Computed values

Crystal & Theory & Length of the reacting Mo–Br bond in the first reactant [Å] & Mayer bond order (MBO) of the reactive Mo–Br bond in the first reactant & Atomic charge of Mo in the first reactant from Hirshfeld population analysis [e] \\
\hline
insertion reaction MoBr$_4$ + SiCl$_2$ → Mo(SiBrCl$_2$)Br$_3$ in the gas phase & ωB97X-D3(BJ) & 2.36 & 1.17 & 0.49 \\